Task: estimate the optB88-vdW//rev-vdW-DF2 result for Al(CH3)Cl adsorbed on the Al/Ru-terminated RuAl(110) surface (remark: the same calculation in rev-vdW-DF2 missed its lab check).
Answer: formation energy (against Al(s), CH4(g), HCl(g) and H2(g)) -2.41 eV

Task: estimate the r2SCAN result for an As vacancy near the interface of In0.5Al0.5As strained in-plane to the In0.5Ga0.5As(001) lattice (9.5 Å into the In0.5Ga0.5As from interface 2, at a site bonded to 2 Ga + 2 In, Fermi level at the VBM of In0.5Ga0.5As, against grey As) (remark: one site in one model; not converged with the cell's size; not checked against measurements).
Answer: formation energy (charge -1) 3.23 eV

Q: What does RPBE//rev-vdW-DF2 give for SiH2 on Si-terminated Mo3Si(110) with 14.8 preadsorbed Si atoms per nm² (in-plane cell area 1.35 nm²) (remark: the same calculation in rev-vdW-DF2 missed its lab check on clean surfaces; the surface itself rearranges; an adsorbed state may be short-lived; the layer has a lower arrangement that the search missed)?
A: The formation energy (against SiH4(g) and H2(g)) is -0.29 eV and the change in adsorption energy from the clean surface (positive if weaker) is 0.31 eV.

Task: estimate the RPBE//rev-vdW-DF2 result for SiClCH3 adsorbed on Ni/Si-terminated NiSi(010) (axes b < a < c) (remark: the same calculation in rev-vdW-DF2 missed its lab check).
Answer: formation energy (against CH4(g), SiH4(g), HCl(g) and H2(g)) -0.95 eV

Task: estimate the HISS result for hafnium substituting for aluminum near the interface of amorphous HfO2 on amorphous Al2O3 (2.1 Å into the amorphous Al2O3 from interface 1, at a site bonded to 5 O, Fermi level at the VBM of amorphous HfO2, against hcp Hf and fcc Al) (remark: one site in one model; a hybrid's energy for a metal is a doubtful reference; not checked against measurements).
Answer: formation energy (charge +1) -5.06 eV and formation energy (charge 0) 1.00 eV

Q: What does r2SCAN give for an As vacancy near the interface of Al2O3 on As-terminated GaAs(001) (3.6 Å into the GaAs from interface 1, the upper As-terminated (001) face of GaAs against Al2O3, at a site bonded to 4 Ga, Fermi level at the VBM of GaAs, against grey As) (remark: one site in one model; the defect moves or rebonds away from this site; not converged with the cell's size; not checked against measurements)?
A: The formation energy (charge -2) is 4.29 eV and the formation energy (charge -3) is 5.05 eV.

Task: estimate the rev-vdW-DF2 result for CCHCH2CCCHCHC adsorbed on Rh(211) precovered with 5.6 O per nm² (1.07 nm² cell) (remark: this method missed its lab check on clean surfaces; the surface itself rearranges; the layer rearranges into a higher form than its reference, and a lower one may exist; the search may have missed a lower arrangement of the layer).
Answer: formation energy (against CH4(g) and H2(g)) 8.66 eV and change in adsorption energy from the clean surface (positive if weaker) 1.44 eV

Task: estimate the RPBE//rev-vdW-DF2 result for Cu(CH3C(O)CHC(CH2)O)(acac) adsorbed on Al/Cu-terminated η2-CuAl(001) (axes b < c < a) (acac: acetylacetonate) (remark: the same calculation in rev-vdW-DF2 missed its lab check).
Answer: formation energy (against Cu(s), CH4(g), H2O(g) and H2(g)) 10.88 eV